DFT results

When HfSe3 [Cmcm] is calculated with r2SCAN+rVV10 shifted to the HSE06 gap, the a-axis refractive index at 589 nm is 4.28, the refractive index at 589 nm for light polarized along b is 3.00 and the refractive index along the c axis at 589 nm is 3.81.
We ran r2SCAN meta-GGA on RbAu2F7 [C2/c] and found that its electron effective mass m* along a direction tilted 17° from the reciprocal axis a* is 1.1 mₑ and its effective mass of electrons at an angle of 17° to the crystallographic c axis is 24 mₑ.
When ordered Ba$_{0.5}$Ca$_{0.5}$AuGa [P-3m1] is calculated with r2SCAN meta-GGA, the density of electronic states at ε$_F$ is 0.73 per eV per atom.
We ran r2SCAN+rVV10 on Sr$_4$AuGa [P4/mmm] and found that its total magnetic moment per atom is 0.00 μB/atom.
When VWMo$_3$ [Cmcm] is calculated with r2SCAN meta-GGA, the avg. Bader charge (V) is 0.71 e, the avg. Bader charge (W) is -0.19 e and the avg. Bader charge (Mo) is -0.17 e.
We ran r2SCAN meta-GGA on Sc$_3$SbSe$_2$ [C2/c] and found that its 3d orbital population per Sc atom (occupied states) is 1.9, its Sc 3d-band center vs. E$_F$ (occupied states) is -3.10 eV, its 5s orbital population per Sb atom (occupied states) is 1.6, its Sb 5s-band center vs. E$_F$ (occupied states) is -10.28 eV, its 5p orbital population per Sb atom (occupied states) is 4.1 and its Sb 5p-band center vs. E$_F$ (occupied states) is -3.19 eV.
We ran r2SCAN meta-GGA on BaAgScSeS$_2$ [Cmcm] and found that its electric field gradient V$_{zz}$ at Sc is 1.68 ×10²¹ V/m², its Sc quadrupolar asymmetry parameter η$_Q$ is 0.24, its absolute value of the nuclear quadrupole coupling constant of scandium is 8.96 MHz, its maximum scandium nuclear quadrupole resonance (NQR) frequency is 1.91 MHz, its electric field gradient V$_{zz}$ at Se is 4.66 ×10²¹ V/m² and its Se quadrupolar asymmetry parameter η$_Q$ is 0.45.
When Sc$_6$ZnAs$_2$ [P-62m] is calculated with r2SCAN meta-GGA, the imaginary part of the interband dielectric function at 3 eV is 9.3 and the imaginary part of the interband dielectric function at 5 eV is 8.1.
We ran r2SCAN meta-GGA on CsBaSbF$_6$ [P3] and found that its absolute value of the nuclear quadrupole coupling constant of barium is 108 MHz, its maximum barium nuclear quadrupole resonance (NQR) frequency is 53.9 MHz, its electric field gradient V$_{zz}$ at Sb is -22.7 ×10²¹ V/m², its Sb quadrupolar asymmetry parameter η$_Q$ is 0.00, its absolute value of the nuclear quadrupole coupling constant of antimony is 298 MHz and its maximum antimony nuclear quadrupole resonance (NQR) frequency is 89.3 MHz.
When V$_4$AuC$_2$As [P-6m2] is calculated with r2SCAN meta-GGA, the magnetisation μ$_{0M}$ is 0.077 T and the spin polarization at the Fermi level is 9 %.
When HfTi$_2$AlC [P4/mmm] is calculated with r2SCAN meta-GGA, the avg. Bader charge (Hf) is 1.24 e, the avg. Bader charge (Ti) is 1.25 e, the avg. Bader charge (Al) is -1.32 e and the avg. Bader charge (C) is -2.41 e.
We ran r2SCAN+rVV10 on C$_{14}$H$_{14}$CuN$_8$O$_{12}$ [P-1] and found that its valence band edge splitting ΔE$_v$ between spin channels is 0.14 eV and its opposite-spin conduction band edge above the CBM is 0.42 eV.
When Ba$_3$Ag$_9$Zn$_2$ [Immm] is calculated with r2SCAN meta-GGA, the reflectance at 450 nm is 61 %, the reflectance at 550 nm is 63 %, the reflectance at 633 nm is 66 % and the reflectance at 650 nm is 66 %.
When Dy3TmS6 [R-3] is calculated with r2SCAN+rVV10 shifted to the HSE06 gap (remark: 4f levels left out), the optical absorption edge at 1 μm⁻¹ (direct transitions only) is 3.73 eV, the calculated absorption edge offset above E$_g$ is 0.12 eV, the optical absorption edge at 10 μm⁻¹ (direct transitions only) is 4.02 eV, the direct absorption coefficient at 589 nm is 0.00 per μm and the ideal solar cell efficiency for a 0.5 μm thick absorber with direct absorption only is 0.5 %.
We ran r2SCAN meta-GGA on La2Cu5Zn [Cmcm] and found that its heat of formation is -0.16 eV/atom.
We ran r2SCAN meta-GGA on Au$_3$Sn$_2$Si [C2/c] and found that its spectral width of the indefinite-permittivity range is 0.00 eV and its interband ε$_2$ averaged over 800–2500 nm is 38.
When Ti$_4$Ru$_5$Al [P4/mmm] is calculated with r2SCAN meta-GGA, the heat of formation is -0.85 eV/atom.
When HfZr6Ti2 [P6/mmm] is calculated with r2SCAN meta-GGA, the bulk resistivity times mean free path along the axis where the product is largest is 14.6 ×10⁻¹⁶ Ω m².
We ran r2SCAN+U shifted to the HSE06 gap on BaTb$_2$NiO$_5$ [Immm] (remark: 4f levels left out) and found that its optical absorption edge at 1 μm⁻¹ (direct transitions only) is 4.55 eV, its calculated absorption edge offset above E$_g$ is 0.94 eV, its optical absorption edge at 10 μm⁻¹ (direct transitions only) is 5.05 eV, its direct absorption coefficient at 589 nm is 0.00 per μm and its ideal solar cell efficiency for a 0.5 μm thick absorber with direct absorption only is 0.0 %.
When KMnCrSe$_3$ [P2$_1$/m] is calculated with r2SCAN meta-GGA, the total magnetic moment per atom is 0.00 μB/atom.
When Sr2Pd3AgAs4 [P-4m2] is calculated with r2SCAN meta-GGA, the spectral width of the indefinite-permittivity range is 0.00 eV and the interband ε$_2$ averaged over 800–2500 nm is 37.
When YNiSiC [P4/nmm] is calculated with r2SCAN meta-GGA, the electric field gradient V$_{zz}$ at Si is -5.82 ×10²¹ V/m², the Si quadrupolar asymmetry parameter η$_Q$ is 0.00, the electric field gradient V$_{zz}$ at C is -1.37 ×10²¹ V/m² and the C quadrupolar asymmetry parameter η$_Q$ is 0.00.
We ran HSE06 hybrid DFT on BaC$_2$S$_2$O$_6$F$_6$ [C2/c] and found that its calculated bandgap energy is 8.53 eV.
We ran r2SCAN meta-GGA on YIrGa$_2$ [Cmcm] and found that its real permittivity ε′ at 633 nm is 2.2 and its optical dielectric constant (imaginary part, 633 nm) is 20.